At the r²SCAN+U level, LiVO2 (lithium vanadium oxide) [I41/amd, No. 141] shows a G-modulus of 85 GPa and a Young modulus of 210 GPa.
At the r²SCAN level, Co4Ni [P63/mmc] shows a magnetic moment of 1.57 μ_B/atom.
According to r²SCAN+rVV10, VCo [Pm-3m] has a ΔE_f of -0.15 eV per atom.
According to r²SCAN, Ca3GeS5 [Cmc21, No. 36] has a ΔE_f of -1.68 eV per atom.
According to PBEsol, intermetallic Ni3Pd5Cu4 [P4/mmm, No. 123] has a G-modulus of 51 GPa and a Young modulus of 141 GPa.
At the r²SCAN level, YNbF6 (yttrium niobium fluoride) [Cmmm, No. 65] shows a magnetic moment of 0.00 μ_B/atom.
According to r²SCAN, Ca2Pd2O5 [P21/m] has a magnetic moment of 0.00 μ_B/atom.
At the HSE06, on r²SCAN's cells level, Rb2K4CdP2Te [R-3m, No. 166] shows a dE_g/dP (HSE06) of 140 meV per GPa and a HSE06 band gap volume deformation potential of -2.25 eV.